Simulation summary

reduced-density amorphous InGaZnO₄ (ρ = 5.53 g cm⁻³), O atom (bonded to 1 In and 2 Ga; 1.73 Å from the defect) at interstitial H (charge -1; as a hydroxyl; nearest metals Ga at 2.6 Å, Ga at 2.7 Å, Zn at 2.8 Å, In at 2.9 Å and In at 3.0 Å) by r2SCAN meta-GGA (remark: not checked against measurements; a learned potential made the glass; metals trap two of the electrons, and in HSE06 such forms are almost never as stable as charge +1; includes a lasting rearrangement of the glass; without the cell's charged background, about 0.2 eV higher per unit of positive charge; with the core hole its sign may differ) => initial-state O 1s binding-energy shift (relative to its element's mean in the defect-free film) -0.26 eV, initial-state O 1s binding-energy shift (relative to the same atom without the defect) -0.05 eV